Relaxed structures from a DFT study of these cases:
- a Ga dangling bond (backed by three N) with added F near the interface of HfO2 on GaN(0001)
- a Ga dangling bond (backed by three N) near the interface of HfO2 on GaN(0001)

They can include metastable forms and reference structures, such as a clean host or a free molecule. Learned potentials proposed many of the starting structures, and made any amorphous part.

A periodic cell (FGa75H4Hf36N75O73, net moment 1 μB), relaxed in r2SCAN:
264
Lattice="11.4785 0 0 -0.4415 11.47 0 0.3635 -0.1144 23.3649" pbc="T T T"
N 1.026 10.304 0.027
N 6.723 0.419 0.077
N 8.958 2.608 0.071
N 5.777 3.376 0.069
N 2.573 3.978 0.109
N 11.02 4.697 0.056
N 4.901 6.384 0.111
N 1.867 7.009 0.061
N 10.264 7.879 0.068
N 0.579 1.607 0.164
N 7.977 5.62 0.177
N 6.994 8.639 0.184
N 4.167 9.346 0.209
N 9.341 10.947 0.288
N 3.683 0.992 0.371
Ga 0.641 8.464 0.541
Ga 8.801 9.105 0.623
Ga 4.376 4.573 0.716
Ga 9.815 6.048 0.653
Ga 8.487 0.856 0.776
Ga 10.74 2.922 0.809
Ga 7.545 3.784 0.766
Ga 1.273 5.277 0.781
Ga 5.84 10.079 0.84
Ga 2.816 10.613 0.754
Ga 5.404 1.632 0.873
Ga 2.254 2.209 0.897
Ga 6.64 6.858 0.925
Ga 3.556 7.599 0.882
Ga -0.32 11.398 0.957
N 0.616 8.468 2.493
N 9.719 6.032 2.577
N 8.481 0.76 2.745
N 7.571 3.81 2.742
N 4.445 4.58 2.717
N 1.351 5.339 2.747
N 8.899 9.14 2.683
N 2.748 10.681 2.749
N 5.39 1.543 2.805
N 2.272 2.267 2.832
N 10.685 3.021 2.781
N 6.67 6.86 2.832
N 3.578 7.622 2.813
Ga 10.294 7.858 2.838
N 5.844 9.973 2.795
N -0.364 11.425 2.859
Ga 6.723 0.274 3.428
Ga 3.617 0.988 3.406
Ga 8.912 2.541 3.401
Ga 5.797 3.34 3.394
Ga 2.688 4.078 3.397
Ga 11.065 4.849 3.407
Ga 8.028 5.591 3.393
Ga 4.89 6.342 3.426
Ga 1.768 7.136 3.407
Ga 7.15 8.659 3.405
Ga 4.065 9.416 3.398
Ga 0.993 10.144 3.388
Ga 9.328 10.912 3.404
Ga 0.505 1.761 3.459
F 11.15 7.073 4.302
N 6.707 0.244 5.373
N 3.603 0.987 5.359
N 0.503 1.741 5.403
N 8.904 2.533 5.37
N 5.811 3.314 5.351
N 2.708 4.068 5.362
N 11.087 4.784 5.402
N 8.045 5.603 5.361
N 4.943 6.354 5.377
N 1.879 7.125 5.405
N 7.122 8.66 5.366
N 4.051 9.409 5.361
N 0.944 10.127 5.359
N 9.32 10.942 5.363
Ga 8.461 0.76 6.018
Ga 5.374 1.515 5.971
Ga 2.278 2.27 5.982
Ga 10.67 3.021 6.048
Ga 7.582 3.813 5.991
Ga 4.48 4.577 5.992
Ga 1.38 5.34 6.015
Ga 6.707 6.871 6.014
Ga 3.623 7.627 6.023
N 10.149 7.938 5.998
Ga 5.796 9.931 6.005
Ga 2.717 10.668 5.991
Ga 11.1 11.417 6.002
Ga 9.784 6.048 6.111
Ga 0.552 8.373 6.108
Ga 8.799 9.244 6.109
N 5.389 1.491 7.912
N 2.283 2.266 7.931
N 7.588 3.798 7.949
N 4.494 4.571 7.939
N 2.718 10.673 7.944
N 11.541 -0.03 7.962
N 8.472 0.727 7.976
N 10.678 3.03 8.026
N 1.385 5.329 7.995
N 6.693 6.873 7.982
N 3.602 7.623 7.988
N 5.803 9.911 7.959
N 9.776 6.057 8.074
N 0.53 8.382 8.072
N 8.865 9.185 8.068
Ga 3.623 0.997 8.536
Ga 5.811 3.271 8.535
Ga 6.696 0.215 8.595
Ga 0.54 1.739 8.608
Ga 8.894 2.506 8.598
Ga 2.735 4.044 8.555
Ga 7.996 5.581 8.629
Ga 4.921 6.349 8.611
Ga 4.045 9.41 8.61
Ga 0.952 10.187 8.604
Ga 11.113 4.822 8.685
Ga 1.846 7.105 8.651
Ga 10.2 7.876 8.663
Ga 7.107 8.66 8.681
Ga 9.359 10.948 8.685
N 6.702 0.196 10.543
N 3.645 1 10.461
N 5.817 3.25 10.462
N 2.771 4.028 10.495
N 0.937 10.197 10.534
N 0.569 1.754 10.586
N 8.893 2.477 10.571
N 7.97 5.576 10.573
N 4.885 6.349 10.579
N 1.806 7.102 10.633
N 10.183 7.874 10.636
N 7.108 8.674 10.629
N 4.032 9.413 10.567
N 9.38 10.938 10.644
N 11.114 4.843 10.695
Ga 2.376 2.258 11.137
Ga 10.675 3.015 11.096
Ga 7.546 3.77 11.077
Ga 4.533 4.521 11.134
Ga 0.469 8.439 11.139
Ga 2.711 10.715 11.096
Ga 8.437 0.667 11.196
Ga 5.395 1.49 11.158
Ga 1.478 5.262 11.169
Ga 6.667 6.888 11.174
Ga 3.573 7.651 11.211
Ga 11.583 -0.025 11.287
Ga 9.701 6.111 11.322
Ga 5.766 9.942 11.298
Ga 8.879 9.155 11.376
O 10.596 2.784 12.946
O 7.512 3.649 12.941
H 8.852 9.247 12.927
O 2.504 11.026 12.875
O 5.361 1.292 12.96
O 2.514 2.375 13.029
O 4.826 4.225 12.958
O 2.087 5.25 12.972
O 6.413 6.894 13.012
O 0.63 8.619 13.016
O 8.296 0.599 13.119
O 9.23 6.213 13.096
O 3.393 7.864 13.096
O 0.334 0.071 13.156
O 5.627 9.932 13.156
Hf 8.819 2.451 13.928
Hf 1.543 7.033 13.901
Hf 0.707 1.926 13.996
Hf 6.471 5.097 14.099
Hf 3.926 0.826 14.167
Hf 5.137 8.029 14.2
Hf 1.24 10.187 14.346
Hf 3.377 4.342 14.361
O 4.72 6.026 14.634
O 11.445 5.969 14.685
Hf 6.886 11.063 14.657
Hf 9.439 6.166 15.03
O 6.825 8.982 14.974
O 8.941 4.093 15.075
O 1.89 0.802 15.168
O 1.502 3.404 15.204
O 3.097 10.435 15.165
O 10.467 1.826 15.373
O 2.427 5.906 15.444
O 5.572 0.396 15.542
O 3.989 2.532 15.461
O 1.468 8.263 15.493
O 7.77 1.693 15.554
O 7.445 6.325 15.599
O 6.042 4.09 15.782
O -0.143 10.144 15.803
O 8.56 10.693 15.867
O 4.301 8.371 16.129
O 9.701 7.921 16.24
Hf 0.704 4.933 16.333
Hf 10.712 0.159 16.667
Hf 6.008 2.218 16.706
Hf 7.836 8.81 16.653
Hf 4.206 10.394 16.847
Hf 9.362 3.116 16.927
O 10 5.233 16.87
Hf 2.512 2.195 17.037
Hf 2.989 7.126 17.012
O 6.254 10.178 17.106
Hf 0.001 8.58 17.185
O 4.65 5.84 17.312
O 2.422 4.334 17.383
Hf 6.679 5.45 17.429
O 0.715 6.577 17.533
O 0.851 1.153 17.552
O 7.534 3.441 17.606
O 11.412 3.545 17.572
O 3.556 0.505 17.688
O 6.874 7.501 17.916
O 2.047 8.894 17.871
O 9.799 1.404 18.044
O 4.432 2.825 18.095
O 10.637 10.188 18.193
O 6.104 0.909 18.348
O 8.197 9.563 18.657
Hf 3.827 4.713 18.8
O 8.425 5.808 18.809
O 4.437 9.806 18.825
Hf 10.406 5.628 18.856
O 3.092 6.726 19.079
O 10.42 7.659 19.119
Hf 6.378 10.564 19.148
Hf 11.539 2.238 19.171
O 2.166 2.636 19.312
O 5.869 4.84 19.253
Hf 4.289 1.154 19.614
O 10.062 3.706 19.586
Hf 7.904 7.589 19.71
Hf 2.849 8.96 19.71
Hf 9.638 10.475 19.94
O 11.368 0.566 20.315
O 2.349 10.778 20.295
O 8.343 0.156 20.419
O 6.438 8.925 20.438
O 1.391 5.086 20.629
O 5.686 0.045 20.73
O 5.525 2.498 20.69
O 1.343 7.893 20.811
O 3.91 4.691 20.96
O 9.031 8.75 21.006
O 10.089 5.878 21.058
O 3.988 7.951 21.122
O 11.671 2.84 21.247
O 7.925 3.384 21.242
Hf 6.149 4.391 21.16
O 6.882 6.458 21.163
O 11.182 9.862 21.211
Hf 2.647 6.428 21.345
Hf 10.838 7.837 21.261
O 2.96 1.5 21.364
Hf 7.067 1.315 21.481
Hf 2.127 3.344 21.453
Hf 1.444 -0.026 21.587
Hf 9.98 3.891 21.628
Hf 5.767 8.027 22.052
H 8.162 5.723 22.557
H 9.807 10.878 22.642
H 3.993 0.984 22.719

A periodic cell (FGa75H4Hf36N75O73, charge +1), relaxed in r2SCAN:
264
Lattice="11.4785 0 0 -0.4415 11.47 0 0.3635 -0.1144 23.3649" pbc="T T T"
N 6.727 0.398 0.073
N 8.954 2.577 0.064
N 5.794 3.334 0.073
N 2.585 3.929 0.079
N 10.976 4.702 0.13
N 4.929 6.33 0.061
N 1.849 6.995 0.115
N 10.261 7.856 0.099
N 1.001 10.223 0.114
N 0.565 1.549 0.174
N 7.008 8.614 0.195
N 4.182 9.335 0.174
N 8.031 5.613 0.259
N 9.331 10.903 0.324
N 3.679 0.938 0.355
Ga 4.385 4.53 0.689
Ga 1.27 5.208 0.731
Ga 0.568 8.403 0.682
Ga 8.82 9.058 0.711
Ga 2.805 10.559 0.747
Ga 8.487 0.824 0.77
Ga 10.736 2.883 0.793
Ga 7.558 3.764 0.764
Ga 9.851 6.092 0.821
Ga 3.601 7.58 0.795
Ga 5.849 10.06 0.817
Ga 5.4 1.592 0.865
Ga 2.252 2.159 0.859
Ga 6.645 6.834 0.913
Ga -0.337 11.351 0.983
N 8.47 0.747 2.744
N 7.588 3.799 2.743
N 4.457 4.542 2.697
N 1.374 5.233 2.695
N 3.656 7.597 2.724
N 0.55 8.332 2.728
N 8.886 9.12 2.719
N 5.38 1.514 2.799
N 2.275 2.202 2.802
N 10.683 2.982 2.773
N 9.8 6.09 2.788
N 6.692 6.831 2.825
N 5.829 9.96 2.78
N 2.727 10.626 2.754
N -0.375 11.379 2.886
Ga 1.901 7.007 3.17
Ga 6.716 0.253 3.416
Ga 3.614 0.936 3.393
Ga 0.509 1.724 3.437
Ga 8.909 2.518 3.395
Ga 5.812 3.307 3.378
Ga 2.721 3.99 3.367
Ga 11.102 4.779 3.389
Ga 8.039 5.568 3.418
Ga 4.924 6.297 3.39
Ga 10.226 7.888 3.388
Ga 7.126 8.646 3.387
Ga 4.066 9.389 3.37
Ga 0.983 10.102 3.418
Ga 9.301 10.898 3.406
N 2.257 6.68 5.159
N 5.826 3.281 5.337
N 2.771 3.92 5.332
N 4.945 6.303 5.348
F 0.855 7.304 5.337
N 4.013 9.382 5.344
N 6.694 0.227 5.364
N 3.61 0.925 5.351
N 0.492 1.789 5.386
N 8.901 2.526 5.365
N 11.117 4.825 5.369
N 8.033 5.581 5.376
N 10.049 7.95 5.378
N 7.047 8.641 5.352
N 0.908 10.217 5.39
N 9.293 10.938 5.372
Ga 11.482 0.052 6.002
Ga 8.438 0.754 6.019
Ga 5.367 1.494 5.965
Ga 2.293 2.18 5.985
Ga 10.644 3.053 6.029
Ga 7.58 3.797 5.992
Ga 4.499 4.524 5.982
Ga 1.436 5.091 6.024
Ga 9.787 6.118 6.023
Ga 6.699 6.847 6.005
Ga 3.718 7.626 6.034
Ga 8.739 9.198 6.04
Ga 5.765 9.931 5.999
Ga 2.702 10.644 6.015
Ga 0.069 8.765 6.23
N 5.37 1.493 7.907
N 2.267 2.258 7.93
N 7.577 3.8 7.945
N 4.481 4.566 7.925
N 5.775 9.915 7.949
N 11.51 -0.006 7.959
N 8.449 0.731 7.972
N 10.66 3.055 8.003
N 1.379 5.324 7.955
N 9.769 6.112 7.986
N 6.662 6.875 7.967
N 3.566 7.629 7.96
N 0.428 8.426 8.046
N 8.853 9.17 7.999
N 2.695 10.672 7.958
Ga 5.802 3.27 8.537
Ga 6.675 0.219 8.596
Ga 3.613 1 8.552
Ga 0.517 1.764 8.614
Ga 8.881 2.51 8.594
Ga 2.732 4.034 8.561
Ga 11.083 4.851 8.649
Ga 7.988 5.591 8.592
Ga 4.896 6.342 8.606
Ga 1.795 7.123 8.585
Ga 4.026 9.416 8.618
Ga 0.929 10.232 8.632
Ga 10.128 7.881 8.712
Ga 7.088 8.665 8.656
Ga 9.326 10.941 8.666
N 6.684 0.205 10.538
N 3.63 1.011 10.47
N 5.802 3.258 10.459
N 2.752 4.039 10.488
N 7.964 5.59 10.538
N 0.918 10.213 10.541
N 0.55 1.77 10.581
N 8.882 2.488 10.56
N 4.862 6.357 10.563
N 1.777 7.125 10.566
N 10.156 7.886 10.648
N 7.093 8.684 10.602
N 4.012 9.419 10.561
N 9.36 10.939 10.626
N 11.093 4.865 10.655
Ga 2.357 2.27 11.145
Ga 10.659 3.036 11.091
Ga 7.534 3.785 11.063
Ga 4.516 4.529 11.134
Ga 1.459 5.286 11.145
Ga 0.449 8.454 11.139
Ga 2.699 10.726 11.109
Ga 8.422 0.678 11.188
Ga 5.383 1.5 11.17
Ga 6.652 6.896 11.155
Ga 3.546 7.657 11.196
Ga 11.555 -0.008 11.291
Ga 9.681 6.115 11.324
Ga 5.751 9.949 11.289
Ga 8.848 9.17 11.383
O 10.587 2.812 12.938
O 7.505 3.674 12.925
O 4.811 4.232 12.95
O 2.068 5.282 12.944
H 8.819 9.262 12.929
O 2.49 11.045 12.88
O 5.356 1.295 12.969
O 2.495 2.403 13.028
O 6.402 6.907 12.99
O 0.617 8.634 13.005
O 8.293 0.619 13.104
O 9.219 6.221 13.09
O 3.379 7.873 13.075
O 5.612 9.938 13.14
O 0.314 0.094 13.151
Hf 8.806 2.476 13.921
Hf 1.529 7.054 13.901
Hf 0.69 1.949 14.004
Hf 6.46 5.114 14.097
Hf 3.916 0.84 14.18
Hf 5.131 8.049 14.187
Hf 3.359 4.358 14.348
Hf 1.226 10.208 14.352
O 4.709 6.039 14.618
Hf 6.876 11.094 14.648
O 11.437 5.988 14.679
Hf 9.432 6.192 15.028
O 6.817 9.012 14.967
O 8.928 4.115 15.07
O 1.879 0.822 15.164
O 1.485 3.429 15.204
O 3.08 10.456 15.174
O 10.457 1.859 15.381
O 2.42 5.929 15.431
O 5.558 0.405 15.55
O 7.748 1.704 15.527
O 3.978 2.554 15.455
O 1.452 8.29 15.487
O 7.435 6.346 15.58
O 6.04 4.11 15.782
O 11.327 10.173 15.81
O 8.552 10.732 15.864
O 4.299 8.389 16.114
O 9.701 7.95 16.234
Hf 0.702 4.962 16.334
Hf 7.836 8.847 16.645
Hf 10.707 0.186 16.683
Hf 6.012 2.237 16.703
Hf 9.373 3.151 16.922
O 9.999 5.263 16.856
Hf 4.196 10.401 16.857
Hf 2.523 2.222 17.047
Hf 2.989 7.143 17.006
O 6.247 10.189 17.116
Hf 0.001 8.604 17.189
O 4.665 5.879 17.308
O 2.436 4.362 17.366
Hf 6.694 5.472 17.423
O 0.844 1.21 17.549
O 0.72 6.607 17.529
O 7.542 3.456 17.595
O 11.402 3.617 17.625
O 3.556 0.527 17.706
O 6.908 7.518 17.907
O 2.072 8.92 17.862
O 9.804 1.441 18.054
O 4.439 2.844 18.097
O 10.655 10.217 18.207
O 6.125 0.936 18.347
O 8.22 9.597 18.651
Hf 3.844 4.744 18.786
O 8.441 5.803 18.799
O 4.444 9.85 18.846
Hf 10.421 5.623 18.865
O 3.076 6.735 19.071
O 10.402 7.661 19.127
Hf 6.4 10.591 19.149
Hf 11.533 2.261 19.193
O 2.158 2.698 19.31
O 5.88 4.868 19.25
Hf 4.331 1.165 19.618
O 10.066 3.717 19.631
Hf 7.961 7.601 19.685
Hf 2.871 8.953 19.712
Hf 9.649 10.498 19.957
O 11.41 0.576 20.325
O 8.366 0.189 20.428
O 6.466 8.938 20.415
O 2.351 10.734 20.356
O 5.717 0.074 20.737
O 5.545 2.528 20.689
O 1.352 5.122 20.674
O 1.345 7.915 20.824
O 3.896 4.716 20.939
O 9.043 8.768 21.012
O 10.076 5.902 21.069
O 6.933 6.474 21.148
O 4.013 7.924 21.116
Hf 6.16 4.436 21.159
O 2.963 1.489 21.342
O 11.692 2.866 21.285
O 7.932 3.439 21.27
Hf 10.839 7.846 21.295
O 11.171 9.877 21.253
Hf 2.163 3.348 21.392
Hf 2.624 6.446 21.366
Hf 7.089 1.356 21.496
Hf 1.443 -0.046 21.621
Hf 9.991 3.926 21.659
Hf 5.816 8.023 22.011
H 8.304 5.74 22.632
H 4.009 0.921 22.7
H 9.805 10.79 22.678

A periodic cell (FGa75H4Hf36N75O73, charge +1), relaxed in r2SCAN:
264
Lattice="11.4785 0 0 -0.4415 11.47 0 0.3635 -0.1144 23.3649" pbc="T T T"
N 10.299 7.957 0.029
N 6.734 0.456 0.053
N 0.637 1.697 0.124
N 8.953 2.684 0.074
N 5.784 3.441 0.095
N 1.034 10.306 0.061
N 2.638 4.015 0.192
N 8.033 5.663 0.198
N 4.921 6.434 0.155
N 1.936 7.14 0.172
N 7.046 8.668 0.186
N 4.209 9.401 0.188
N 3.684 1.036 0.306
N 9.364 11.016 0.269
Ga 0.602 8.485 0.677
Ga 8.857 9.159 0.678
Ga 2.837 10.646 0.726
Ga 8.489 0.909 0.772
Ga 5.413 1.677 0.846
Ga 10.733 2.925 0.831
Ga 7.547 3.838 0.794
Ga 4.414 4.625 0.779
N 11.077 4.817 0.799
Ga 1.442 5.385 0.832
Ga 9.799 6.255 0.763
Ga 5.88 10.111 0.826
Ga 2.299 2.258 0.936
Ga 3.622 7.691 0.928
Ga -0.289 11.451 0.92
Ga 6.671 6.902 0.955
N 8.423 0.768 2.721
N 9.694 6.362 2.719
N 0.556 8.414 2.697
N 8.889 9.239 2.687
N 2.771 10.708 2.733
N 5.405 1.574 2.783
N 10.649 2.597 2.811
N 7.593 3.867 2.751
N 4.474 4.612 2.767
N 1.532 5.451 2.801
N 3.647 7.689 2.848
N 5.848 9.992 2.779
N -0.326 11.347 2.814
N 2.319 2.286 2.856
Ga 11.137 5.122 2.852
N 6.698 6.884 2.857
Ga 6.712 0.279 3.419
Ga 3.659 1.005 3.413
Ga 8.83 2.537 3.448
Ga 5.819 3.367 3.397
Ga 2.715 4.096 3.436
Ga 8.081 5.623 3.435
Ga 4.928 6.374 3.443
Ga 1.879 7.2 3.43
Ga 10.237 8.047 3.372
Ga 7.166 8.702 3.394
Ga 4.101 9.473 3.409
Ga 1.036 10.141 3.404
Ga 9.322 10.992 3.375
Ga 0.622 1.611 3.466
N 10.6 3.727 3.876
N 9.344 10.958 5.344
N 6.695 0.227 5.364
N 3.633 1.009 5.363
N 0.571 1.688 5.391
N 8.797 2.452 5.409
N 5.821 3.324 5.354
N 2.718 4.078 5.394
N 8.046 5.604 5.393
N 4.929 6.373 5.394
N 1.862 7.174 5.395
N 10.241 7.96 5.357
N 7.156 8.663 5.365
N 4.072 9.438 5.368
N 0.988 10.162 5.369
Ga 10.636 2.955 5.734
F 11.195 5.187 5.76
Ga 8.44 0.7 6.041
Ga 5.399 1.52 5.978
Ga 2.3 2.268 6
Ga 7.587 3.807 6.016
Ga 4.52 4.582 6.007
Ga 6.684 6.896 6.02
Ga 3.637 7.683 6.026
Ga 0.522 8.415 6.047
Ga 8.895 9.215 6.029
Ga 5.825 9.929 6.013
Ga 2.745 10.697 6.003
Ga 11.114 11.41 6.009
Ga 1.625 5.444 6.118
Ga 9.643 6.327 6.112
N 10.691 3.083 7.839
N 5.404 1.498 7.915
N 2.3 2.277 7.934
N 4.51 4.581 7.945
N 2.732 10.68 7.949
N 11.543 -0.016 7.955
N 8.479 0.716 7.984
N 7.597 3.815 7.957
N 1.428 5.355 8.018
N 9.771 6.142 8.011
N 6.689 6.887 7.979
N 3.6 7.638 7.983
N 0.499 8.391 7.998
N 8.902 9.169 7.989
N 5.821 9.915 7.962
Ga 3.636 1.002 8.538
Ga 0.524 1.78 8.539
Ga 8.933 2.518 8.523
Ga 5.824 3.276 8.542
Ga 6.706 0.219 8.603
Ga 2.763 4.04 8.577
Ga 11.105 4.842 8.586
Ga 7.996 5.6 8.612
Ga 4.922 6.362 8.619
Ga 4.065 9.421 8.614
Ga 0.956 10.198 8.575
Ga 1.842 7.151 8.654
Ga 10.208 7.917 8.689
Ga 7.139 8.67 8.662
Ga 9.363 10.936 8.661
N 6.711 0.193 10.542
N 3.655 0.996 10.456
N 0.562 1.765 10.535
N 8.913 2.478 10.512
N 5.822 3.251 10.46
N 2.783 4.026 10.499
N 7.983 5.579 10.544
N 0.942 10.189 10.502
N 11.114 4.851 10.616
N 4.89 6.349 10.582
N 1.808 7.115 10.62
N 10.191 7.883 10.633
N 7.126 8.669 10.617
N 4.044 9.408 10.565
N 9.382 10.925 10.62
Ga 7.564 3.766 11.037
Ga 5.407 1.489 11.148
Ga 2.372 2.249 11.109
Ga 10.677 3.027 11.057
Ga 4.542 4.52 11.145
Ga 1.478 5.265 11.136
Ga 0.474 8.447 11.139
Ga 2.715 10.708 11.072
Ga 11.585 -0.025 11.237
Ga 8.451 0.671 11.17
Ga 6.68 6.881 11.175
Ga 3.579 7.65 11.216
Ga 9.71 6.108 11.291
Ga 5.78 9.937 11.296
Ga 8.882 9.158 11.382
O 5.39 1.255 12.944
O 10.585 2.786 12.914
O 7.508 3.62 12.897
O 2.089 5.236 12.944
H 8.858 9.249 12.932
O 2.491 10.987 12.853
O 2.509 2.318 12.996
O 4.825 4.188 12.963
O 6.415 6.831 13.012
O 0.622 8.597 13.006
O 0.33 0.041 13.114
O 8.302 0.589 13.107
O 9.229 6.209 13.056
O 3.392 7.836 13.098
O 5.639 9.904 13.152
Hf 0.69 1.891 13.936
Hf 8.814 2.44 13.904
Hf 1.524 6.999 13.89
Hf 3.948 0.766 14.115
Hf 6.475 5.036 14.114
Hf 5.136 7.972 14.201
Hf 1.227 10.149 14.333
Hf 3.369 4.316 14.356
O 11.414 5.936 14.647
O 4.715 5.985 14.638
Hf 6.901 11.018 14.643
O 8.829 4.094 15.04
Hf 9.4 6.176 14.995
O 6.831 8.947 14.962
O 1.466 3.379 15.109
O 3.088 10.394 15.136
O 1.876 0.789 15.168
O 10.458 1.824 15.352
O 4.015 2.461 15.402
O 2.4 5.873 15.424
O 5.581 0.335 15.525
O 1.431 8.243 15.475
O 7.752 1.692 15.565
O 7.403 6.313 15.621
O 5.972 4.057 15.807
O -0.131 10.156 15.809
O 8.573 10.676 15.877
O 4.277 8.3 16.124
O 9.696 7.911 16.215
Hf 0.664 4.867 16.277
Hf 10.699 0.163 16.672
Hf 6.005 2.16 16.698
Hf 7.815 8.743 16.659
O 9.937 5.239 16.788
Hf 4.207 10.31 16.814
Hf 2.534 2.069 16.886
Hf 9.286 3.089 16.908
Hf 2.947 7.046 17.026
O 6.265 10.138 17.089
O 2.406 4.152 17.244
Hf 0.008 8.551 17.164
Hf 6.563 5.425 17.448
O 4.535 5.771 17.35
O 0.73 6.512 17.456
O 0.87 1.259 17.649
O 7.469 3.414 17.611
O 11.28 3.608 17.607
O 3.528 0.373 17.663
O 6.811 7.477 17.943
O 2.054 8.824 17.875
O 9.77 1.402 18.017
O 4.235 2.653 18.186
O 10.667 10.19 18.181
O 6.121 0.882 18.349
O 8.229 9.507 18.636
Hf 3.642 4.569 18.844
Hf 10.316 5.585 18.759
O 8.356 5.779 18.754
O 4.457 9.778 18.813
O 2.942 6.569 19.137
O 10.507 7.593 19.063
Hf 6.418 10.506 19.118
Hf 11.5 2.345 19.236
O 5.732 4.714 19.25
Hf 4.311 0.962 19.614
O 1.809 3.377 19.564
O 9.911 3.692 19.563
Hf 7.894 7.541 19.738
Hf 2.881 8.88 19.708
Hf 9.675 10.459 19.918
O 11.405 0.596 20.318
O 2.452 10.706 20.339
O 8.367 0.12 20.387
O 6.485 8.9 20.443
O 5.728 -0.063 20.721
O 5.433 2.385 20.769
O 1.408 7.912 20.854
O 3.791 4.667 21.006
O 9.967 5.886 21.019
O 9.092 8.705 20.951
O 2.786 1.546 21.089
O 4.053 7.939 21.099
O 11.229 9.829 21.136
O 7.801 3.311 21.192
Hf 5.987 4.318 21.161
O 6.838 6.397 21.155
Hf 10.898 7.778 21.233
Hf 7.063 1.249 21.447
O 11.42 2.916 21.376
Hf 1.472 -0.083 21.539
O 1.156 5.254 21.531
Hf 2.682 6.438 21.483
Hf 1.919 3.367 21.631
Hf 9.718 3.917 21.562
Hf 5.798 8.026 22.069
H 8.192 5.808 22.59
H 9.796 10.938 22.619
H 4.005 1.046 22.657
